Q: What does self-consistent phonons (a learned potential corrected by r2SCAN+rVV10, on DFT's structure as the potential relaxed it when warm) give for TlTbSe₂ in R-3m?
A: The minimum T with no imaginary phonon modes (SCPH + r²SCAN-corrected MLIP) is 0.0 K, the anharmonicity score at room temperature for classical nuclei from SCPH with an r²SCAN-corrected ML potential is 0.24, the static frequency of the softest cell-doubling mode at room temperature (SCPH, r2SCAN-corrected potential) is 33 cm^-1, the static SCPH frequency of the lowest zone-center optical mode at room temperature using an r2SCAN-corrected MLIP is 43 cm^-1, the static frequency of the softest zone-centre optic mode, when that mode is polar, from SCPH at room temperature using an r²SCAN-corrected interatomic potential is 43 cm^-1 and the SCPH lowest static phonon frequency of the superlattice at room temperature with an interatomic potential corrected to the r2SCAN level is 27 cm^-1.

Task: estimate the self-consistent phonons (a learned potential corrected by r2SCAN, on DFT's structure as the potential relaxed it when warm) result for Cs2RbH3 in P-3m1 (temperature: 300).
Answer: minimum T with no imaginary phonon modes (SCPH + r²SCAN-corrected MLIP) 0.0 K and anharmonicity score at room temperature for classical nuclei from SCPH with an r²SCAN-corrected ML potential 0.37

Q: What does self-consistent phonons (a learned potential corrected by r2SCAN+rVV10, on DFT's structure as the potential relaxed it when warm) give for GeIrSe in Pbca?
A: The minimum T with no imaginary phonon modes (SCPH + r²SCAN-corrected MLIP) is 0.0 K, the anharmonicity score at room temperature for classical nuclei from SCPH with an r²SCAN-corrected ML potential is 0.14, the static frequency of the softest cell-doubling mode at room temperature (SCPH, r2SCAN-corrected potential) is 37 cm^-1, the static SCPH frequency of the lowest zone-center optical mode at room temperature using an r2SCAN-corrected MLIP is 59 cm^-1, the static frequency of the softest zone-centre optic mode, when that mode is polar, from SCPH at room temperature using an r²SCAN-corrected interatomic potential is 59 cm^-1 and the SCPH lowest static phonon frequency of the superlattice at room temperature with an interatomic potential corrected to the r2SCAN level is 37 cm^-1.